[LDA] YZn2Al in Amm2 (remark: doubtful: it includes the strain energy of another functional's geometry): enthalpy of formation = -0.41 eV/atom
[r2SCAN] YZnCuSi2 in I-4m2: enthalpy of formation = -0.51 eV/atom
[HSE06] orthorhombic BaCa₂FeO₅ in Immm: enthalpy of formation = -2.41 eV/atom
[r2SCAN] tetragonal TiRu₄Zn₂Ge in P4/mmm: enthalpy of formation = -0.32 eV/atom
[r2SCAN] tetragonal LaCuGa₂Al in I-4m2: enthalpy of formation = -0.58 eV/atom
[SCAN] tetragonal Li₅PO in P4/mmm: enthalpy of formation = -1.16 eV/atom
[rVV10] monoclinic ordered SnPtS₂Te₁.₅Se₀.₅ in Cm: enthalpy of formation = -0.38 eV/atom
[TM] In6Sb2SeS3 in Amm2 (remark: doubtful: it includes the strain energy of another functional's geometry): enthalpy of formation = -0.34 eV/atom
[OFR2] tetragonal Sc₄TiO₄ in I4/m (remark: doubtful: it includes the strain energy of another functional's geometry): enthalpy of formation = -2.62 eV/atom
[PBEsol] AlAu2Cu9 in P-3m1: enthalpy of formation = -0.08 eV/atom
[r2SCAN+D3(BJ)] trigonal TiSnTaS₆ in P3m1: enthalpy of formation = -1.12 eV/atom
[PET-MAD-S 1.6 (machine-learned potential)] Ca3Sn2GeTe6 in P1: enthalpy of formation = -1.05 eV/atom
[r2SCAN] W3RhAl4 in Cmmm: enthalpy of formation = -0.18 eV/atom
[r2SCAN] trigonal MgPd₃Pt₂ in P-3m1: enthalpy of formation = -0.30 eV/atom
[PBEsol+D3(BJ)] tetragonal In₅Ga₂P₇ in I-4m2 (remark: doubtful: it includes the strain energy of another functional's geometry): enthalpy of formation = -0.18 eV/atom
[MACE-MPA-0 (machine-learned potential)] CaRuO4 in I41/a: enthalpy of formation = -1.75 eV/atom
[MS-B86bl] tetragonal ScMgAu₂ in P4/mmm: enthalpy of formation = -0.80 eV/atom
[BEEF-vdW] tetragonal LaRu₂P₂ in I4/mmm: enthalpy of formation = -1.03 eV/atom
[HSE06] tetragonal TaVSi₂P₂ in P4mm: enthalpy of formation = -0.66 eV/atom
[PBEsol] cubic Mo₃Pb in Pm-3n: enthalpy of formation = 0.39 eV/atom
[PET-OMat-S (machine-learned potential)] monoclinic GeSi₂ in C2/m: enthalpy of formation = 0.01 eV/atom
[MS2] tetragonal ordered MgSe₀.₅Te₀.₅ in P4/mmm: enthalpy of formation = -1.06 eV/atom
[LDA] monoclinic Co₂NiGe₃ in C2/m (remark: doubtful: it includes the strain energy of another functional's geometry): enthalpy of formation = -0.04 eV/atom
[optPBE-vdW] MoSi2-type FeAl2 in I4/mmm: enthalpy of formation = -0.37 eV/atom [observed: FeAl2 (P-1): formation enthalpy = -81.46 kJ/mol (298 K)]